Simulation summary

Within r2SCAN+D3(BJ), K2BrF (space group No. 123) (remark: doubtful: it includes the strain energy of another functional's geometry) is found to have an E_mix (ref. KF and KBr, both Fm-3m) of 190.7 meV/atom.